{"formula": "In2TeS", "sg": "Pmn2_1", "xc": "TPSS", "computed minimum direct energy gap [eV]": 1.198}
{"formula": "(110)-oriented zinc blende InSb surface", "sg": "F-43m", "case": "9.4 Å thick film", "observed": "bulk InSb (sphalerite, F-43m): band gap 0.18 eV (at Γ)", "xc": "DFT (r2SCAN)", "computed minimum direct energy gap [eV]": 0.984}